4H-SiC, C-on-Si antisite defect adjacent to a Cl atom occupying a C lattice site, in its lowest form at each charge by DD-r²SCAN (remark: its two charges lie on unlike sites or axes; not checked against measurements) -> (3+/2+) CTL above the VBM 0.95 eV, pressure coefficient of ε(+3/+2) − EV 2 meV/GPa, shift per unit pressure of the (+3/+2) trap depth measured from the conduction band edge, EC − ET 1 meV/GPa
ordered Ga0.25Al0.75P (P-43m), Mg atom occupying a Ga lattice site, an ordered alloy by r²SCAN with HSE06 band edges + a hydrogenic model with r²SCAN's band mass (remark: this method missed its lab check) -> (0/1-) CTL above the VBM 0.12 eV, (0/1-) CTL below the CBM 2.19 eV
α-quartz SiO2, C atom occupying a Si lattice site adjacent to a F atom occupying an O lattice site, net spin 1 μB at charge 0 and 0 μB at charge -1, in a metastable form at charge -1 by HISS (remark: it has rearranged away from the named sites; this method missed its lab check) -> (0/1-) CTL above the VBM 7.36 eV, (0/1-) CTL below the CBM 1.61 eV
ordered Sc0.125Al0.875N (Cm), Sr atom occupying a Sc lattice site, an ordered alloy by HSE06 (remark: the host's gap may be too narrow; not checked against measurements) -> (0/1-) CTL above the VBM 1.64 eV, (0/1-) CTL below the CBM 3.71 eV
ordered Ga0.875Al0.125As (F-43m), Pt atom occupying a Ga lattice site, an ordered alloy, on the 4a site with 4 As neighbours at a mean 2.46 Å by r²SCAN with HSE06 band edges (remark: spin-orbit coupling matters here, and is left out; less sure for a partly filled d or f shell) -> (0/1-) CTL above the VBM 0.82 eV, (0/1-) CTL below the CBM 0.66 eV
YAG (Y3Al5O12), Au in an interstitial position by HSE06 (remark: a lower state may be missing; spin-orbit coupling matters here, and is left out; less sure for a partly filled d or f shell; the host's gap may be too narrow; this method missed its lab check) -> (3+/1+) CTL above the VBM 1.67 eV, (3+/1+) CTL below the CBM 4.61 eV, (1+/1-) CTL above the VBM 4.56 eV, (1+/1-) CTL below the CBM 1.73 eV
monoclinic ZrO2 (P21/c), Ba on Zr's site, net spin 0 μB at charge 0 and 1 μB at charge -1 by DD-r²SCAN (remark: one charge is never the lowest (negative U)) -> (0/1-) CTL above the VBM 1.98 eV, (0/1-) CTL below the CBM 4.03 eV
diamond cubic Si (Fd-3m), substitutional Pd dopant adjacent to H in an interstitial position, in its lowest form at each charge by HSE06 (remark: the spin is unsure) -> (0/1-) CTL above the VBM 0.82 eV, pressure coefficient of ε(0/-1) − EV -8 meV/GPa, shift per unit pressure of the (0/-1) trap depth measured from the conduction band edge, EC − ET -10 meV/GPa
cubic Sc2O3, Ag atom occupying a Sc lattice site, on the 8a site with 6 O neighbours at a mean 2.12 Å by DD-RSH-CAM (remark: less sure for a partly filled d or f shell; the host's gap may be too wide) -> (0/1-) CTL above the VBM 2.54 eV, (0/1-) CTL below the CBM 4.74 eV, (1-/2-) CTL above the VBM 3.38 eV, (1-/2-) CTL below the CBM 3.89 eV
freestanding 1T-SnS2 monolayer with one Cu adatom by rev-vdW-DF2 (remark: the adatom has sunk in, nearly as a split interstitial; such values missed their lab check) -> (1+/0) CTL above the VBM 0.85 eV, (1+/0) CTL below the CBM 0.63 eV, absolute (+1/0) transition level (vacuum level = 0) -6.10 eV
indium ad-atom on a free-standing GaSe sheet one layer thick by rev-vdW-DF2 (remark: a carrier spreads over the cell; such values missed their lab check) -> (1+/0) CTL above the VBM 1.51 eV, (1+/0) CTL below the CBM 0.35 eV, absolute (+1/0) transition level (vacuum level = 0) -4.51 eV, (0/1-) CTL above the VBM 2.03 eV, (0/1-) CTL below the CBM -0.17 eV, absolute (0/-1) transition level (vacuum level = 0) -3.98 eV
tetragonal SrTiO3 (I4/mcm), Tc on Ti's site, net spin 1 μB at charge +2 and 2 μB at charge +1 by HSE06 (remark: depends on the cell's size; may include a distortion of the host itself) -> (2+/1+) CTL above the VBM 1.45 eV, (2+/1+) CTL below the CBM 1.90 eV